Task: estimate the RPBE//rev-vdW-DF2 result for orthorhombic ZrSi₂(111) in No. 63 (outer planes as cut: Zr/Si/Si2/Si at depths of 0.0/0.1/0.9/1.7 Å, axes: 3.7 × 14.8 × 3.7 Å) (remark: not checked against measurements).
Answer: E_surf 1.47 J m⁻²

Q: What does r²SCAN give for an O atom (bonded to 1 In and 3 Zn at 1.93 to 2.26 Å) in a-InZnO (In:Zn = 1:5) (no defects, quench #1) (remark: such values missed their lab check; a learned potential made the glass; the sign means little, as η is near 1)?
A: The ¹⁷O quadrupolar coupling constant C_Q is -0.78 MHz and the asymmetry parameter of the nuclear quadrupole interaction is 0.97.

Task: estimate the RPBE//rev-vdW-DF2 result for the reaction Rh(acac)2* + O* → Rh(acac)* + CH3C(O)2CHC(CH3)O* on Rh(211) (acac: acetylacetonate) (remark: DFT didn't follow the whole path; further bonds break past the saddle).
Answer: reaction barrier referenced to the separately adsorbed reactants 1.62 eV

Q: What does DD-PBE0 on HSE06 geometries give for vanadium (V, which isn't a vacancy) on Si's site in α-quartz SiO2 in P3221 (charge 0, spin 1/2, about C2 symmetry, nucleus: O with 2 Si at 1.61 Å, 3.99 Å from the atom with the most spin, mean of 2 alike)?
A: The isotropic hyperfine parameter a for ¹⁷O is -0.23 MHz, the ¹⁷O dipolar hyperfine coupling T (A∥ = a_iso + 2T) is -0.17 MHz, the e²qQ/h for ¹⁷O is -5.35 MHz and the spin-up minus spin-down electron count in the atom's Voronoi cell is 0.000 electrons.

Q: What does PBEsol on r2SCAN geometries give for the molybdenum recoil atom in MoS₂ (2H polytype, bonded to 6 S, 150-atom cell at 0 K, at r2SCAN+rVV10's lattice, kicked about 3° off the line of one of its bonds, towards that neighbour, 3° from pointing at a bonded neighbour, 130° from the c axis, on a line that passes 0.1 Å from the S atom 2.4 Å ahead, one trajectory after a recoil of 17.2 eV) (remark: not checked against measurements)?
A: The stored energy of the relaxed damage is 10.48 eV.

Q: What does optB86b-vdW on r2SCAN geometries give for Ni on a lattice site in hexagonal Zr in No. 194 (remark: not checked against measurements)?
A: The impurity formation energy of Ni with μ_Ni = E_bulk(Ni) is 0.44 eV.

Task: estimate the transition-state theory on r2SCAN+rVV10 result for the reaction Al-N + NH3 → Al-NH2 + H-N of one molecule with one Al-N bond in amorphous AlN (at one 1.84 Å bond picked as typical, with the attacked Al bonded to 4 N, and the leaving N to 4 Al at angles of 85°, 126° and 129° to the bond) (remark: not checked against measurements; a learned potential made the glass; other bonds change too; the search is unsure in glasses with a metal; the attacked bond doesn't fully break; no tunnelling or back reaction).
Answer: lg k at 400 °C (rate constant k in s⁻¹, reactant molecule already beside the bond) 8.4 and lg k at 900 °C (rate constant k in s⁻¹, reactant molecule already beside the bond) 10.5

Q: What does HSE06 on r2SCAN geometries give for an O atom (bonded to 2 In and 1 Ga; 3.96 Å from the defect) at interstitial H (charge -1; as H on metal; nearest metals In at 1.8 Å, Zn at 2.0 Å, Zn at 2.5 Å, Ga at 3.2 Å and Zn at 3.2 Å) in InGaZnO₄ quenched into the amorphous state at 270 K ps⁻¹ (remark: such values missed their lab check; a learned potential made the glass; usually not the lowest form at this charge; includes a lasting rearrangement of the glass)?
A: The ¹⁷O quadrupolar coupling constant C_Q is 5.82 MHz.